Calculated properties

Compound, System, Functional, Remark, Quadrupole coupling eQVzz/h of ⁶⁷Zn [MHz], Net spin on the atom (in its Voronoi cell) [electrons]
ZnO, "nitrogen-on-oxygen substitution, charge +2, spin 1/2, about Cs symmetry, nucleus: Zn with 4 O at 1.97 to 1.99 Å, 5.01 Å from the atom with the most spin, mean of 2 alike", DD-PBE0 on HSE06 geometries, this charge is never the stable one, 3.14, 0.001